Calculated properties

[DFT (PBEsol)] BaCa3Pd in I4mm, (100) surface, 8.6 Å film: surface energy σ = 0.50 J/m2
[SevenNet-0 (machine-learned potential)] Cs2PdS2 in Immm, (010) surface, 7.4 Å film: surface energy σ = 0.29 J/m2